r²SCAN predicts that IrBi2 in Pnnm has a shear modulus of 39 GPa and a Young's modulus of 105 GPa.
r2SCAN+U predicts that NaMnO2 in Pmmn has a shear modulus of 70.6 GPa and a Young's modulus of 173 GPa.